Simulation summary

| Crystal | Space group | Theory | Result |
|---|---|---|---|
| C3H11Br3InNSi | P2_1/c | r2SCAN+rVV10 | mh* along b 8.4 mₑ; mh* at 5° from [10−1] 9.6 mₑ; hole mass 24° off the bc-plane normal 46 mₑ |
| Ni2Mn3W(PO4)6 | P1 | r2SCAN+U | 3d orbital population per Ni atom (occupied states) 8.2; normalized first moment of the occupied Ni 3d projected density of states about the VBM -4.66 eV; 3d orbital population per Mn atom (occupied states) 4.9; normalized first moment of the occupied Mn 3d projected density of states about the VBM -3.63 eV; 5d orbital population per W atom (occupied states) 3.0; normalized first moment of the occupied W 5d projected density of states about the VBM -7.42 eV |
| ordered Ba0.8Ca0.2ZrO3 | I-42m | HSE06 | theoretical electronic band gap Eg with SOC included 4.83 eV |
| Pd-Au-In-Al compound Pd3Au3InAl2 | P-62m | r²SCAN | L* value 82; a* 1; colour coordinate b* 8; chroma C* 8 |